free-standing rutile (P42/mnm) TiO2(110) slab with 6 cation layers, 2×1 cell, bare, 2 Ga_Ti + 1 V_O per 38 Å² cell, dopants in the second cation layer | r²SCAN+rVV10 (remark: this method missed its lab check) | energy change on moving Ga from the film's middle to the site, negative if favorable: 0.045 eV per Ga
vacuum-separated Hf0.5Zr0.5O2 (001) slab containing 6 cation planes and constructed from the non-centrosymmetric orthorhombic structure (space group Pca2_1), P along c, Hf and Zr in alternate planes, 1×2 periodicity, 2 OH⁻ on the positive polar surface and 2 H⁺ on the negative polar surface, doping 2 Ga_Hf and 1 V_O per 53 Å², dopant sites in the top cation layer of the negative polar surface | PBEsol on r²SCAN+rVV10 geometries (remark: the same calculation in r2SCAN+rVV10 missed its lab check; includes a lasting rearrangement of the host; the doped film is only metastable with the dopants in the middle; includes a lasting rearrangement of the host with the dopants in the middle; includes a rearrangement of a face with the dopants in the middle) | energy change on moving Ga from the film's middle to the site, negative if favorable: -0.732 eV per Ga